{"formula": "m-zirconium oxide", "case": "oxygen vacancy complexed with a silicon substitutional on zirconium, charge +1, spin 1/2, on the O site with 3 Zr at a mean 2.09 Å, about C1 symmetry, nucleus: Zr with 6 O at 2.03 to 2.29 Å, with the most spin", "xc": "PBEsol on HSE06 geometries", "remark": "hardly checked against measurements for such a metal; this charge is never the stable one; the orbital term is left out, and may be large; the isotropic part lacks core polarization", "⁹¹Zr anisotropic hyperfine coupling constant b (A∥ = a + 2b) [MHz]": -15.9}